With r2SCAN, we obtain for triclinic Ca2N2Se (P-1) a volume of 18.5 Å³ per atom.
Calculations on trigonal Rb3SrCu2Cl9 (P-3m1) with r2SCAN+rVV10 yield a distance to the next valence band of its spin of 0.15 eV.
Calculations on tetragonal MoPt14Cu (P4/mmm) with r2SCAN yield an absorption of a small sphere in water (400 to 700 nm) of 10 μm²/μm³ and an absorption of a small sphere in water (700 to 1350 nm) of 1.8 μm²/μm³.
With r2SCAN, we obtain for tetragonal Li4Zn2SnGe (P-4m2) a formation energy of -0.35 eV per atom.
With r2SCAN+rVV10, we obtain for orthorhombic Fr2LiAlP2 (Ibam) a nearest neighbours (Al–P) of 2.42 Å, a nearest neighbours (Li–P) of 2.66 Å and a nearest neighbours (Fr–P) of 3.53 Å.
With r2SCAN, we obtain for monoclinic Mg17PdGa11 (Cm) a plasma frequency of 3.59 eV, a rms Fermi velocity of 5.22 ×10⁵ m/s, a resistivity times mean free path of 21.5 ×10⁻¹⁶ Ω m², a lowest plasma frequency of 3.47 eV, a highest plasma frequency of 3.74 eV and a resistivity times mean free path along best axis of 20.0 ×10⁻¹⁶ Ω m².
With r2SCAN+rVV10, we obtain for triclinic C6H16Br6N4O4Re (P-1) an elastic constant (C24) of -5.2 GPa, an elastic constant (C25) of -3.4 GPa, an elastic constant (C26) of -1.7 GPa, an elastic constant (C34) of 0.7 GPa, an elastic constant (C35) of 3.0 GPa and an elastic constant (C36) of 3.4 GPa.
With r2SCAN, we obtain for orthorhombic K2SrIn7 (Cmcm) a field gradient Vzz (K) of 0.99 ×10²¹ V/m², a field gradient's asymmetry (K) of 0.76, a quadrupole coupling size (K) of 1.45 MHz, a highest NQR line (K) of 0.790 MHz, a field gradient Vzz (Sr) of -1.42 ×10²¹ V/m² and a field gradient's asymmetry (Sr) of 0.08.
With r2SCAN, we obtain for hexagonal SrO (P63/mmc) a mean Bader basin volume (Sr) of 19.3 Å³ and a mean Bader basin volume (O) of 21.4 Å³.
With HSE06, we obtain for tetragonal CeMnO4 (I-4m2) a theoretical band gap of 0.18 eV.
With r2SCAN+rVV10, we obtain for monoclinic C22H16O2 (Pc) a mean electron effective mass of 11.00 electron masses.
With r2SCAN+rVV10, we obtain for the Mössbauer signal from 121Sb nuclei in tetragonal Sr2Ca2Sb2O (I4/mmm) an isomer shift against InSb (Sb) of 1.79 mm/s, a quadrupole coupling (Sb) of -0.15 mm/s, a field gradient Vzz (Sb) of 0.35 ×10²¹ V/m² and a field gradient's asymmetry (Sb) of 0.00.